Formula & Space group & Case & Theory & Remark & Result & observed \\
\hline
Gd2Au2Pb & P4/mbm & - & PBE+U & - & maximum local spin moment 6.940 μ_B & - \\
MnO & R-3m & - & PBE & - & maximum local spin moment 4.322 μ_B & ordered moment = 4.7 μB (NaCl type, rhombohedrally distorted, for Mn) \\
MoMnCoAl & P-43m & - & PBE & - & maximum local spin moment 0.960 μ_B & - \\
FeCl2 & C2/m & (001) biaxial strain, ε = -3% & rev-vdW-DF2 & not the ground state & maximum local spin moment 3.417 μ_B; E_strained − E_unstrained 10.86 meV atom⁻¹; mean biaxial stress (tension positive) -2.823 GPa & unstrained FeCl2 (CdCl2 type, R-3m): ordered moment = 4.5 μB (for Fe, extrapolated to 0 K) \\
SrCoGa & Pbcm & - & PBE & - & maximum local spin moment 0.100 μ_B & - \\
Pb2TiRuO6 & P4/mmm & - & LDA & doubtful & maximum local spin moment 0.000 μ_B & - \\
SrCaPbFeO6 & F-43m & - & PBEsol & - & maximum local spin moment 2.752 μ_B & - \\
Gd2SiMoO8 & I-4 & (001) biaxial strain, ε = -1.5% & PBEsol & - & maximum local spin moment 6.786 μ_B; E_strained − E_unstrained 5.537 meV atom⁻¹; mean biaxial stress (tension positive) -4.805 GPa & - \\